Calculated properties

Crystal & Space group & Functional & Remark & ΔE_mix vs. P21/m CsKNa2Te2 and P21/m CsKNa2Se2 [meV/atom] \\
\hline
Cs2K2Na4Te3Se & Pm & DFT-LDA & doubtful: it includes the strain energy of another functional's geometry & 10.71 \\
ordered Cs0.5K0.5NaTe0.5Se0.5 & Pm & HSE06 hybrid DFT & - & 9.487 \\